- NiBaAtO6 (No. 5): r2SCAN+U Ni spin moment magnitude (with SOC) 0.99 Bohr magnetons, total spin moment (SOC included) 1.00 μB per formula unit
- ZnYb2Se4 (No. 227): r2SCAN+rVV10 Yb spin moment magnitude (with SOC) 0.56 Bohr magnetons
- CuBa2O2I2 (No. 139): r2SCAN+rVV10 Cu spin moment magnitude (with SOC) 0.48 Bohr magnetons
- Ir5Mn3 (No. 65): r²SCAN Ir spin moment magnitude (with SOC) 0.17 Bohr magnetons, total spin moment (SOC included) 2.16 μB per formula unit
- Ba2NpTiO6 (Fm-3m): r²SCAN Np spin moment magnitude (with SOC) 2.38 Bohr magnetons
- TlCrS2O8 (No. 147): r2SCAN+U Cr spin moment magnitude (with SOC) 2.45 Bohr magnetons, total spin moment (SOC included) 3.00 μB per formula unit
- IrSr3NaO6 (No. 167): r²SCAN Ir spin moment magnitude (with SOC) 0.72 Bohr magnetons
- V2AuO6 (No. 15): r2SCAN+U Au spin moment magnitude (with SOC) 0.30 Bohr magnetons
- Pu3I3Cl5 (No. 38): r2SCAN+rVV10 Pu spin moment magnitude (with SOC) 4.83 Bohr magnetons, total spin moment (SOC included) 5.20 μB per formula unit
- Pt3RhLa2P4 (No. 115): r²SCAN Rh spin moment magnitude (with SOC) 0.00 Bohr magnetons
- Cd2FeSbO6 (R3): r2SCAN+U Fe spin moment magnitude (with SOC) 3.98 Bohr magnetons
- BiGdBr6 (No. 5): r2SCAN+rVV10 Gd spin moment magnitude (with SOC) 6.95 Bohr magnetons, total spin moment (SOC included) 6.98 μB per formula unit
- U2CeK3Se6 (No. 12): r2SCAN+rVV10 Ce spin moment magnitude (with SOC) 1.09 Bohr magnetons, U spin moment magnitude (with SOC) 2.52 Bohr magnetons, total spin moment (SOC included) 6.77 μB per formula unit
- AgPb2NpS5 (Cmc21): r2SCAN+rVV10 Np spin moment magnitude (with SOC) 2.21 Bohr magnetons, total spin moment (SOC included) 1.88 μB per formula unit
- GaCo4Hf (No. 216): r²SCAN Hf spin moment magnitude (with SOC) 0.30 Bohr magnetons, Co spin moment magnitude (with SOC) 1.77 Bohr magnetons, total spin moment (SOC included) 6.28 μB per formula unit
- La2BaSb2 (No. 127): r2SCAN+rVV10 La spin moment magnitude (with SOC) 0.15 Bohr magnetons
- MnRaO2Br (No. 63): r2SCAN+U Mn spin moment magnitude (with SOC) 3.23 Bohr magnetons
- Pu2MgRb2S6 (No. 12): r2SCAN+rVV10 Pu spin moment magnitude (with SOC) 3.81 Bohr magnetons, total spin moment (SOC included) 7.72 μB per formula unit
- PaPb2Br8 (No. 12): r2SCAN+rVV10 Pa spin moment magnitude (with SOC) 0.89 Bohr magnetons, total spin moment (SOC included) 0.93 μB per formula unit
- HgPtPu (No. 63): r²SCAN Pu spin moment magnitude (with SOC) 4.64 Bohr magnetons
- UIn3Br7 (No. 1): r2SCAN+U U spin moment magnitude (with SOC) 1.86 Bohr magnetons, total spin moment (SOC included) 1.91 μB per formula unit
- GdAt2Br (No. 12): r2SCAN+rVV10 Gd spin moment magnitude (with SOC) 6.95 Bohr magnetons
- AmRbFr2F6 (No. 166): r²SCAN Am spin moment magnitude (with SOC) 5.19 Bohr magnetons, total spin moment (SOC included) 5.83 μB per formula unit
- TiPo (No. 194): r²SCAN Ti spin moment magnitude (with SOC) 1.58 Bohr magnetons